First-principles data

Compound, Symmetry, Case, Method, Remark, m_h* (harmonic average over directions) [m0]
tin sesquioxide (Sn₂O₃), No. 12, "free-standing 2D crystal, 2L", HSE06+D3(BJ), doubtful, 1.093